Calculated properties

crystal & case & functional & remark & result \\
\hline
Zn2SnO4 (P4122) with 6.25% of the Zn sites occupied by Hf (1.5×10²¹ cm⁻³) & periodic array of neutral dopants, site beside 6 O, at the undoped r2SCAN lattice, site symmetry 2 & r²SCAN & not checked against measurements; another form is close in energy, and other methods may prefer it & shift of the Fermi level relative to the conduction band edge due to spin-orbit coupling (rigid-band undoped host, same electron count) -0.001 eV \\
CdTe (F-43m) with Cu replacing 3.12% of the Cd atoms (4.5×10²⁰ cm⁻³) & periodic array of neutral dopants, at the undoped r2SCAN+rVV10 lattice & r²SCAN & not checked against measurements & spin–orbit coupling (SOC) contribution to the depth of EF below the valence band top for the pure host with rigid bands at the same hole density 0.107 eV \\
2H-stacked MoSe2 (P63/mmc) in which rhenium substitutes for 4.17% of the molybdenum atoms (impurity density 6.7×10²⁰ cm⁻³) & bulk layered crystal, periodic array of neutral dopants, at the undoped r2SCAN+rVV10 lattice & r2SCAN on r2SCAN+rVV10 geometries & not checked against measurements & shift of the Fermi level relative to the conduction band edge due to spin-orbit coupling (rigid-band undoped host, same electron count) -0.001 eV \\
P63mc phase of InN incorporating 2.0×10²¹ Ge atoms per cm³ in place of 6.25% of its In atoms & periodic array of neutral dopants, at the undoped r2SCAN lattice & r²SCAN & not checked against measurements & shift of the Fermi level relative to the conduction band edge due to spin-orbit coupling (rigid-band undoped host, same electron count) -0.002 eV \\
bulk GaP (F-43m) in which Si substitutes for 6.25% of the P (N_Si = 1.5×10²¹ cm⁻³) & periodic array of neutral dopants, at the undoped r2SCAN lattice & r²SCAN & not checked against measurements & spin–orbit coupling (SOC) contribution to the depth of EF below the valence band top for the pure host with rigid bands at the same hole density 0.027 eV \\
ZnTe (F-43m) with As on 1.56% of the Te sites (2.8×10²⁰ cm⁻³) & periodic array of neutral dopants, at the undoped r2SCAN+rVV10 lattice & r²SCAN & not checked against measurements & spin–orbit coupling (SOC) contribution to the depth of EF below the valence band top for the pure host with rigid bands at the same hole density 0.095 eV \\